Y2AsPSe8 (C2) by rVV10 -> ρ 4.689 g/cm^3, average nearest-neighbor distance ⟨dNN⟩ 2.450 Å, a 9.654 Å, b-axis length 7.205 Å, c lattice constant 9.391 Å, β (conventional cell) 96.91 deg